Computed values

crystal & system & theory & Se–I interatomic distance [Å] \\
\hline
gaseous SeI⁻ & singlet, anion of: selenium monoiodide & ωB97X-D3(BJ) & 2.523 \\